Computed values

Calculations on Heusler Co$_{2}$FeGe [Fm-3m] (5 GPa) with LDA yield a Fermi velocity averaged over the Fermi surface of 2.400 10⁵ m/s and a largest local magnetic moment (spin contribution) of 2.713 μ_B.

With LDA, we obtain for ZnCd$_{3}$Te$_{2}$Se$_{2}$ [Cmm2] (under uniaxial strain of -0.75% in the [010] direction) an average electron effective mass of 0.05 mₑ.

Calculations on 4Hc-tantalum diselenide with r2SCAN+D3(BJ) yield an E$_{form}$ of -0.92 eV per atom.

With PBE, we obtain for InCu$_{2}$BiO$_{4}$ [P2/m] a shear modulus (VRH average) of 27.68 GPa, an E$_{Hill}$ of 76.38 GPa, a Poisson's ratio (Hill) of 0.380, a polycrystalline longitudinal sound velocity of 4.616 km/s and a v$_{t}$ (polycrystal) of 2.032 km/s.